DFT results

Task: estimate the r2SCAN result for Y2PtAu (Pmc21).
Answer: ε2 at 0.5 eV excluding the intraband (Drude) term 77, ε2 at 0.75 eV excluding the intraband (Drude) term 52, ε2 at 1 eV excluding the intraband (Drude) term 36, ε2 at 1.25 eV excluding the intraband (Drude) term 23, ε2 at 1.5 eV excluding the intraband (Drude) term 17 and ε2 at 2 eV excluding the intraband (Drude) term 12

Q: What does r2SCAN give for Mo2N (Pbcn)?
A: The ε2 at 0.5 eV excluding the intraband (Drude) term is 108, the ε2 at 0.75 eV excluding the intraband (Drude) term is 75, the ε2 at 1 eV excluding the intraband (Drude) term is 51, the ε2 at 1.25 eV excluding the intraband (Drude) term is 41, the ε2 at 1.5 eV excluding the intraband (Drude) term is 36 and the ε2 at 2 eV excluding the intraband (Drude) term is 27.

Task: estimate the r2SCAN result for Ba2RhPd3Sn4 (P-4m2).
Answer: ε2 at 3 eV excluding the intraband (Drude) term 5.6 and ε2 at 5 eV excluding the intraband (Drude) term 6.5

Q: What does r2SCAN give for GdTaSi (P4/nmm)?
A: The ε2 at 3 eV excluding the intraband (Drude) term is 17 and the ε2 at 5 eV excluding the intraband (Drude) term is 8.0.

Q: What does r2SCAN give for Zr3Ni2Si4 (C2/m)?
A: The ε2 at 3 eV excluding the intraband (Drude) term is 14 and the ε2 at 5 eV excluding the intraband (Drude) term is 12.

Q: What does r2SCAN give for Y2MgAu3 (P-3m1)?
A: The ε2 at 0.5 eV excluding the intraband (Drude) term is 147, the ε2 at 0.75 eV excluding the intraband (Drude) term is 51, the ε2 at 1 eV excluding the intraband (Drude) term is 22, the ε2 at 1.25 eV excluding the intraband (Drude) term is 11, the ε2 at 1.5 eV excluding the intraband (Drude) term is 9.9 and the ε2 at 2 eV excluding the intraband (Drude) term is 6.6.

Task: estimate the r2SCAN result for La8RhGa2 (C2/m).
Answer: ε2 at 3 eV excluding the intraband (Drude) term 14 and ε2 at 5 eV excluding the intraband (Drude) term 5.0

Task: estimate the r2SCAN result for MgAg4Zn4 (I4/mmm).
Answer: ε2 at 0.5 eV excluding the intraband (Drude) term 61, ε2 at 0.75 eV excluding the intraband (Drude) term 19, ε2 at 1 eV excluding the intraband (Drude) term 18, ε2 at 1.25 eV excluding the intraband (Drude) term 20, ε2 at 1.5 eV excluding the intraband (Drude) term 20 and ε2 at 2 eV excluding the intraband (Drude) term 11